DFT results

## W₂CrAlO₈ [No. 13]
r2SCAN+U results
ΔE_hull: 48 meV atom⁻¹
mass per unit volume: 7.74 g/cc

## Ru₂NbHf [No. 51]
DFT (r2SCAN) results
μ_0M_s: 0.059 T
spin polarization ratio at the Fermi level: 46 %

## Na₂TiP₂O₈ [No. 147]
DFT (r2SCAN) results
m*_DOS (electrons): 17 m_e
effective conduction band density of states (300 K): 1.7e+21 per cm³
energy of the next conduction band above the lowest one: 0.06 eV
hole effective mass m_p*: 6.3 m_e
m_dh*: 16 m_e
effective DOS N_v (T = 300 K): 1.6e+21 per cm³

## ZnFe₄Ti₃ [No. 123]
r2SCAN + spin-orbit coupling results
magnetocrystalline anisotropy energy per unit volume: 0.55 MJ/m³
magnetocrystalline anisotropy energy: 0.092 meV per magnetic atom
magnetic anisotropy field H_K: 2.9 T
magnetic hardness parameter κ: 1.72
theoretical limit of the magnetic energy product (BH)_max: 47 kJ/m³
μ₀M_spin: 0.48 T

## Mn₃Cs₂Te₄ [No. 72]
r2SCAN+rVV10 results
modulus of rigidity (G): 13.2 GPa
Young's modulus: 33.0 GPa
Poisson's ratio (μ): 0.25
mass per unit volume: 5.00 g/cc
K: 22.0 GPa
universal anisotropy: 0.19

## Ni₁₂Fe₃Si [No. 123]
DFT (r2SCAN) results
plasma energy ħω_p: 4.48 eV
root mean square (RMS) electron velocity on the Fermi surface: 3.65 ×10⁵ m/s
figure of merit ρ_0λ: 12.4 ×10⁻¹⁶ Ω m²
minimum plasma energy ħω_p: 4.06 eV
highest plasma frequency ω_p in any direction: 4.68 eV
resistivity scaling figure of merit ρλ for the best axis: 11.2 ×10⁻¹⁶ Ω m²

## HfNi15 [P4/mmm]
DFT (r2SCAN) results
average volume per atom: 11.1 Å³/atom

## monoclinic Bi₅O₇I
r2SCAN+rVV10 results
m_dh*: 6.7 m_e
effective DOS N_v (T = 300 K): 4.4e+20 per cm³
splitting of the top two valence bands: 0.05 eV